When orthorhombic YLuZr2O7 (space group #74) is calculated with BLYP, the calculated electronic band gap is 2.70 eV.

We ran HSE06 hybrid DFT on cubic SnO2 (space group #227) (using the TiO2 cell parameters) and found that its calculated electronic band gap is 5.45 eV. In the lab, unstrained SnO2 (P42/mnm) shows a band gap of 3.5 eV (approximate).